Calculated properties

According to hybrid DFT (HSE06), the Si–Si complex (Si_B–Si_B) in h-BN (at the measured lattice, charge +1, spin 1/2, about C1 symmetry, nucleus: N with 3 B at 1.45 Å, 3.07 Å from the atom with the most spin) has a ¹⁴N Fermi contact hyperfine constant of 12.9 MHz, a ¹⁴N anisotropic hyperfine constant b (A∥ = a + 2b) of 3.10 MHz, an e²Qq/h (¹⁴N) of -0.04 MHz, a spin-up minus spin-down electron count in the atom's Voronoi cell of 0.070 electrons, a s contribution to the site's PAW-sphere spin magnetisation of 0.005 electrons and a l = 1 component of the spin population in the atom's PAW sphere of 0.036 electrons.

At the PBEsol on HSE06 geometries level, the B–Mn complex (B_Ga–Mn_Ga) in GaN (charge +2, spin 1, about Cs symmetry, nucleus: N with 1 Mn at 1.69 Å and 2 Ga at 2.00 Å, 1.69 Å from the atom with the most spin) shows a ¹⁴N Fermi contact hyperfine constant of -1.32 MHz, a ¹⁴N anisotropic hyperfine constant b (A∥ = a + 2b) of -1.43 MHz, an e²Qq/h (¹⁴N) of 0.41 MHz and a spin-up minus spin-down electron count in the atom's Voronoi cell of 0.042 electrons.

At the hybrid DFT (HSE06) level, the N–N complex (Nᵢ–Nᵢ) in AlN (charge -1, spin 1/2, about C1 symmetry, nucleus: N with 1 N at 1.33 Å and 3 Al at 1.90 to 2.04 Å, part of the defect and with the most spin) shows a ¹⁴N Fermi contact hyperfine constant of 16.5 MHz, a ¹⁴N anisotropic hyperfine constant b (A∥ = a + 2b) of 28.3 MHz, an e²Qq/h (¹⁴N) of -5.30 MHz, an asymmetry of the EFG tensor of 0.42, a spin-up minus spin-down electron count in the atom's Voronoi cell of 0.476 electrons and a s contribution to the site's PAW-sphere spin magnetisation of 0.012 electrons.